Simulation summary

At the PBE0-D3(BJ) on r²SCAN+rVV10 geometries level, the reaction Ge-Se + HF → Ge-F + H-Se of one molecule with one Ge-Se bond in GeSe in non-crystalline form (at one 2.37 Å bond picked for a low transition state, with the attacked Ge bonded to 2 Se and 2 Ge, and the leaving Se to 2 Ge at an angle of 113° to the bond) (remark: a learned potential made the glass) shows a theoretical gap of the cell at Γ (before the molecule comes) of 1.99 eV and a theoretical gap of the cell at Γ (with the molecule beside it, before it reacts) of 2.00 eV.

At the r²SCAN+rVV10 level, the reaction Ge-O + HBr → Ge-Br + H-O of one molecule with one Ge-O bond in GeO2 in non-crystalline form (at one 1.76 Å bond picked as typical, with the attacked Ge bonded to 4 O, and the leaving O to 2 Ge at an angle of 116° to the bond) (remark: a learned potential made the glass) shows a theoretical gap of the cell at Γ (before the molecule comes) of 3.92 eV and a theoretical gap of the cell at Γ (with the molecule beside it, before it reacts) of 2.97 eV.

At the PBE0-D3(BJ) on r²SCAN+rVV10 geometries level, the reaction Si-O + H2O → Si-OH + H-O of one molecule with one Si-O bond in amorphous TiSi2O6 (at one 1.61 Å bond picked as typical, with the attacked Si bonded to 4 O, and the leaving O to 2 Si at an angle of 134° to the bond) (remark: a learned potential made the glass) shows a theoretical gap of the cell at Γ (before the molecule comes) of 5.76 eV and a theoretical gap of the cell at Γ (with the molecule beside it, before it reacts) of 5.85 eV.

According to PBE0-D3(BJ) on r²SCAN+rVV10 geometries, the reaction Hf-O + HBr → Hf-Br + H-O of one molecule with one Hf-O bond in HfAl2O5 in non-crystalline form (at one 2.96 Å bond picked as typical, with the attacked Hf bonded to 6 O, and the leaving O to 3 Al at angles of 74°, 77° and 136° to the bond) (remark: a learned potential made the glass; the molecule falls apart with no barrier; the search may have missed a lower form) has a theoretical gap of the cell at Γ (in the product) of 5.39 eV.

According to PBE0-D3(BJ) on r²SCAN+rVV10 geometries, the reaction Zr-O + H2S → Zr-SH + H-O of one molecule with one Zr-O bond in amorphous ZrO2 (at one 2.13 Å bond picked as typical, with the attacked Zr bonded to 7 O, and the leaving O to 3 Zr at angles of 123° and 127° to the bond) (remark: a learned potential made the glass; the molecule splits at another bond first; the attacked bond doesn't fully break) has a theoretical gap of the cell at Γ (in the product) of 5.32 eV.

According to PBE0-D3(BJ) on r²SCAN+rVV10 geometries, the reaction Si-O + NH3 → Si-NH2 + H-O of one molecule with one Si-O bond in low-density amorphous SiO2 (at one 1.63 Å bond picked as typical, with the attacked Si bonded to 4 O, and the leaving O to 2 Si at an angle of 127° to the bond) (remark: the glass is a bond-switching model) has a theoretical gap of the cell at Γ (before the molecule comes) of 8.21 eV, a theoretical gap of the cell at Γ (with the molecule beside it, before it reacts) of 7.79 eV, a theoretical gap of the cell at Γ (at the transition state) of 7.19 eV and a theoretical gap of the cell at Γ (in the product) of 7.50 eV.

According to PBE0-D3(BJ) on r²SCAN+rVV10 geometries, the reaction Si-O + NH3 → Si-NH2 + H-O of one molecule with one Si-O bond in Y2Si2O7 in non-crystalline form (at one 1.61 Å bond picked for a low transition state, with the attacked Si bonded to 4 O, and the leaving O to 1 Si and 2 Y at angles of 88° and 141° to the bond) (remark: a learned potential made the glass) has a theoretical gap of the cell at Γ (before the molecule comes) of 6.71 eV and a theoretical gap of the cell at Γ (with the molecule beside it, before it reacts) of 6.74 eV.

According to r²SCAN+rVV10, the reaction Si-O + HBr → Si-Br + H-O of one molecule with one Si-O bond in MgSiO3 in non-crystalline form (at one 1.62 Å bond picked as typical, with the attacked Si bonded to 4 O, and the leaving O to 1 Si and 2 Mg at angles of 100° and 141° to the bond) (remark: a learned potential made the glass) has a theoretical gap of the cell at Γ (before the molecule comes) of 4.46 eV.